DFT results

| Crystal | Space group | System | Theory | Remark | Magnetization M [μ_B/atom] |
|---|---|---|---|---|---|
| MnTiF6 | Fm-3m | - | TPSS | - | 0.62 |
| Ru2CoCu | R-3m | - | DFT (LDA) | doubtful | 0.00 |
| MnRhPtAl | F-43m | - | AM05+SOC | - | 1.13 |
| Li2CdTi6C3 | Cm | - | AM05 | - | 0.00 |
| MnPtAg | I4mm | - | PBEsol+SOC | - | 1.35 |
| FePb | P6/mmm | - | DFT (LDA) | - | 0.89 |
| MgNiO2 | Pmmm | - | r²SCAN+SOC | - | 0.00 |
| Li3IrO4 | Cmmm | - | vdW-DF2 | not the ground state | 0.23 |
| CrIr3 | P2/m | - | MS1 | not the ground state | 0.00 |
| NdRh2Pt3 | Cmmm | - | DFT-PBEsol | - | 0.49 |
| MgMnCo2 | P4/mmm | (001) plane strained biaxially by -0.75% | r²SCAN+rVV10 | - | 1.00 |
| Co2As2O7 | C2/m | P = 15 GPa | PBEsol0 | - | 0.55 |
| Fe2MnPd | Cmmm | - | DFT (r2SCAN) | not the ground state | 2.53 |
| NiY2SiO6 | R-3 | - | PBEsol+U | - | 0.20 |
| L12 Fe3Ga | - | +2% (001) biaxial strain, out-of-plane dimension fixed | DFT (r2SCAN) | - | 1.84 |
| Mn2FeAl3 | P4/mmm | - | DFT (LDA) | - | 0.68 |